First-principles data

optB88-vdW//rev-vdW-DF2 gives the conversion of adsorbed CH3CCCCH and adsorbed oxygen into adsorbed CH2CCCCH and adsorbed OH on Mo(110) (remark: not checked against measurements) a reaction energy with each species adsorbed separately of 1.18 eV.